First-principles data

[HISS + transition-state theory with r²SCAN prefactors] low-density a-InGaZnO₄ containing one V_O, ρ = 5.24 g cm⁻³, 168-atom model no. 7 (remark: a learned potential made the glass; not checked against measurements; corrected for the glass's own relaxation; a lower path may be missing): log10 of the defect's diffusivity in cm²/s (charge +2, at 100 °C) = -21.3, log10 of the defect's diffusivity in cm²/s (charge +2, at 200 °C) = -17.0, log10 of the defect's diffusivity in cm²/s (charge +2, at 300 °C) = -14.2, log10 of the defect's diffusivity in cm²/s (charge +2, at 400 °C) = -12.2